DFT results

Calculations on AlWN2 (space group R-3m) with PBEsol yield an average volume per atom of 9 Å³/atom.

Calculations on Ni$_{3}$Co$_{2}$Si$_{10}$ (space group I4/mmm, #139) ((001) biaxial strain, ε$_{∥}$ = -4.5%, ε$_{⊥}$ = 0) with optB88-vdW yield a calculated band gap E$_{g}$ of 0.0 eV.

Calculations on w-BN (uniaxial strain ε = -1% along [11-20]) with non-SCC DFTB (tight binding) yield a strain-induced change in total energy of 1.400 meV atom⁻¹ and a stress along the uniaxial loading direction (positive for tension) of -7.141 GPa.

Calculations on SbVS4 (space group P-6m2) with LDA yield a net magnetic moment μ of 0.1 Bohr magnetons per atom.

Calculations on Bi$_{2}$As$_{4}$SeTe$_{8}$ (space group Cm, #8) (at the lattice parameters of Bi$_{2}$Sb$_{4}$SeTe$_{8}$) with PBE+D3(BJ) (remark: doubtful: the gap is so narrow that the bands may be inverted) yield an effective mass of electrons of 0.11 m₀.

With PW91, we obtain for AlGaInAs$_{3}$ (space group Imm2, #44) an effective mass of electrons of 0.04 m₀.

Calculations on AlCu$_{2}$Co (space group Immm, #71) (biaxially strained by +1.5% in the (001) plane) with PBEsol yield an average volume per atom of 12 Å³/atom.

Calculations on Li$_{5}$Ca (space group P6/mmm, #191) with SevenNet-0 (machine-learned potential) (remark: without LO-TO splitting) yield an ω$_{max}$(Γ) of 314 cm^-1.